Simulation summary

* α-cristobalite SiO2(101) with 4.9 single silanols per nm², band of the Si-O stretch of O bonded to Hf and Si (mixed with the Hf-O stretch of O bonded to Hf and Si; one mode per cell) at the reacting site after the step O-H* + Hf(MeCp)2Me(OMe) → O-Hf(MeCp)Me(OMe)* + MeCpH, 1.6 nm² cell: r2SCAN+rVV10 (remark: such values missed their lab check in r2SCAN+rVV10; the product may have lower forms) harmonic wavenumber 1067 cm-1, harmonic wavenumber with D in place of H 1065 cm-1